Simulation summary

crystal	space group	functional	remark	highest phonon wavenumber at q = 0 (without LO–TO splitting) [cm⁻¹]
Fe₂WZr	P4/mmm	EAM (force field)	without LO-TO splitting	249